Calculated properties

WZ ZnO(0001) between (0001)-oriented zirconium plates with no voltage across them, 8 cation planes, hcp Zr clamped to the film's in-plane lattice parameter, single-domain film by PBEsol with a finer k-mesh on r2SCAN+rVV10 geometries (remark: the same calculation in r2SCAN+rVV10 missed its lab check; an interface reacted; sensitive to the k-mesh; a band edge is near the Fermi level in r2SCAN+rVV10, so carriers may spill into the film; includes any change in the interface's bonding) => change in the interfacial barrier EC − EF on ferroelectric switching (P away from minus toward the electrode) -0.05 eV
SiH3SiH2 on Si-terminated tetragonal WSi2(112) with 12.9 preadsorbed O atoms per nm², surface cell area 1.24 nm² by rev-vdW-DF2 (remark: the surface itself rearranges; may include a further rebuilding of the surface) => sum of net atomic Bader charges over the adsorbate -0.01 e, Δφ on adsorption -0.32 eV, largest harmonic frequency of the adsorbed species 2189 cm^-1
gaseous Mn(O2CH)2, name: bis(formato)manganese by G0W0@ωB97X-D3(BJ)//ωB97X-D3(BJ) (remark: not checked against measurements) => binding energy of occupied level 1, counted from the highest, with levels of like energy grouped 10.7 eV, binding energy of occupied level 2, counted from the highest, with levels of like energy grouped 11.6 eV, binding energy of occupied level 3, counted from the highest, with levels of like energy grouped 11.8 eV, binding energy of occupied level 4, counted from the highest, with levels of like energy grouped 11.9 eV, binding energy of occupied level 5, counted from the highest, with levels of like energy grouped 12.1 eV, binding energy of occupied level 6, counted from the highest, with levels of like energy grouped 12.2 eV
cubic yttrium(III) oxide, Hf on the Y site adjacent to a native O interstitial, charge +1, C1 symmetry, local vibrational mode: the only one, mainly a stretch of O-O by RPBE at r2SCAN's lattice (remark: its lab check passed, but had no case like this) => harmonic wavenumber 875 cm^-1
O vacancy near the amorphous Al2O3/β-Ga2O3(-201) interface, interface 1, 6.0 Å deep in β-Ga2O3 by TASK (remark: one site in one model; a metastable level in HSE06; the same calculation in HSE06 missed its lab check) => (+2/+1) charge transition level above the VBM of β-Ga2O3 2.77 eV, (+1/0) charge transition level above the VBM of β-Ga2O3 2.16 eV
monoclinic hafnium dioxide, Sn on the Hf site adjacent to Cu at an interstitial site, global-minimum configuration found for each charge state by DD-r2SCAN (remark: not checked against measurements) => minimum principal component of the elastic dipole tensor, charge state -1, Fermi level at the valence band maximum (positive for expansion) 21.0 eV, elastic dipole tensor, middle principal component, q = -1, EF at VBM, positive if the defect expands the lattice 27.9 eV, largest principal elastic dipole component, q = -1, Fermi level referenced to and set at the VBM (positive sign for lattice dilation) 29.5 eV
single interstitial Au atom in a-Ta39Al14N47, inserted into the largest voids, then relaxed, average over sites by r2SCAN (remark: a learned potential made the glass) => Bader effective charge of Au at its stable site, positive for electron loss -0.96 e, VB(Au), relaxed site 22.2 Å^3, magnetic moment of Au at rest 0 μB, nearest-neighbour distance from Au at its equilibrium position 2.38 angstrom
amorphous In-Ga oxide (In:Ga = 1:5), O atom (neighbours Ga at 1.78 Å (which has 4 O), Ga at 1.79 Å (4 O); 3.26 Å from the defect) at an O vacancy (charge 0; the missing O was bonded to 1 In and 2 Ga; nearest metals Ga at 1.4 Å, In at 2.0 Å, Ga at 2.7 Å, Ga at 2.9 Å and Ga at 3.3 Å) by r2SCAN (remark: not checked against measurements; a learned potential made the glass; with the core hole its sign may differ) => ΔEB(O 1s, initial state) with respect to the pristine-film O average -1.00 eV, O 1s binding energy shift in the initial-state approximation, relative to the same atom without the defect -0.97 eV
cubic zinc(II) sulfide, S vacancy, spin-polarized, total moment 0 μB at charge state +2 and 1 μB at charge state +1 by HSE06 (remark: one charge is never the lowest (negative U)) => E(+2/+1) - E_VBM 2.04 eV, E_CBM - E(+2/+1) 1.34 eV
Ge(111), with one H on each top Ge atom, etch step (*Ge)SiH2F → *GeH + SiHF(g) (SiHF leaving), 1.25 nm² cell by HSE06-D3(BJ)//r2SCAN+rVV10 with a ωB97M-V cluster correction (remark: r2SCAN+rVV10 missed its lab check on desorption) => energy of reaction to form the isolated products 2.42 eV
amorphous In-Ga-Zn oxide (In:Ga:Zn = 1:4:1), O atom (bonded to 1 In and 2 Ga; to 3 Ga without the defect; 2.56 Å from the defect) at interstitial H (charge -1; as H on metal; nearest metals Ga at 1.7 Å, Zn at 1.9 Å, Ga at 2.5 Å, Ga at 2.6 Å and Ga at 3.2 Å) by r2SCAN (remark: not checked against measurements; a learned potential made the glass; usually not the lowest form at this charge; without the cell's charged background, about 0.2 eV higher per unit of positive charge; with the core hole its sign may differ) => ΔEB(O 1s, initial state) with respect to the pristine-film O average -0.73 eV, O 1s binding energy shift in the initial-state approximation, relative to the same atom without the defect -0.23 eV
single interstitial Al atom in a-As2Se3, charge state q = +3, electron chemical potential at midgap, average over the cells' most stable sites by r2SCAN+rVV10 on r2SCAN geometries (remark: not checked against measurements; a learned potential made the glass; the guest binds to a flaw of the glass in some cells) => solution energy with bulk aluminum as the reference state -0.22 eV, solution energy relative to a free Al atom -3.96 eV
gas-phase conversion of Al(CH3)2Cl to Al(CH3S)(CH3)Cl via protonolysis by CH3SH with release of CH4 by ωB97M-V//ωB97X-D3(BJ) => Eckart tunneling correction factor for the highest transition state at 100 °C 2.7, Eckart tunneling correction factor for the highest transition state at 200 °C 1.8, Eckart tunneling correction factor for the highest transition state at 300 °C 1.5, Eckart tunneling correction factor for the highest transition state at 400 °C 1.4
amorphous In-Ga-Zn-O (In:Ga:Zn = 2:2:1), O atom (of a hydroxyl; neighbours Ga at 1.83 Å (which has 4 O), In at 2.18 Å (5 O); H at 0.986 Å; 0.99 Å from the defect) at interstitial H (charge +1; as a hydroxyl; nearest metals Ga at 2.3 Å, Ga at 2.5 Å, Zn at 2.6 Å, In at 2.7 Å and Zn at 3.2 Å), broadened by 1 eV, energy scale aligned to the experimental peak of ZnO by r2SCAN with half a core hole (remark: such values missed their lab check; a learned potential made the glass) => O K-edge absorption onset at a cross section of 0.25 Mb 533.76 eV, O K-edge absorption centroid position in the 528–548 eV window 540.39 eV, O K-edge XAS peak position (1st of 2 peaks) 534.8 eV, photon energy of O K-edge absorption peak 2 of 2 540.1 eV
the aqueous cleavage of the Y-O bond of Y(OH)2(H2O)-OY(OH)2(H2O) (a cluster model of Y2O3) by HF2⁻, 3 further explicit waters, etchant at 1 mol/L, a path on which the metal first binds the new group by LC-ωPBE-D3(BJ)/SMD//B3LYP-D4 (remark: this method missed its lab check; includes the metal's uptake of water; the metal may hold too few waters; forms with a further bridge, which can be much lower, were left out) => relative Gibbs energy of the pre-reactive complex (25 °C, separated reactants as zero) -68.5 kJ/mol, G_rel of the 1st TS (forming Y–F bond, 25 °C, zero at separated reactants) -55.2 kJ/mol, Gibbs free energy at 25 °C of intermediate Int1 (after the metal binds a new ligand other than water, before bond cleavage) referenced to the infinitely separated reactants -109.5 kJ/mol, Gibbs free energy change ΔG on going from the separated reactants to the second TS (Y–F bond formation) at 25 °C -83.8 kJ/mol, Gibbs free energy of TS3 (Y-O bond cleavage) relative to the separated reactants at 25 °C -92.5 kJ/mol
reaction Al(CH3CH(CH2)CH3)3* → Al(CH3CH(CH2)CH3)2* + CH3CH(CH2)CH3* on Al-terminated RuAl(100) precovered with 1.9 tmm per nm², 1.61 nm² cell, tmm: trimethylenemethane by harmonic transition-state theory on r2SCAN+rVV10//rev-vdW-DF2 (remark: the same calculation in rev-vdW-DF2 missed its lab check on clean surfaces' barriers; may be too fast, as any rise to the separated fragments isn't counted) => 200 °C forward rate constant, log10(k/s⁻¹) 1.7, 300 °C forward rate constant, log10(k/s⁻¹) 3.4, 400 °C forward rate constant, log10(k/s⁻¹) 4.6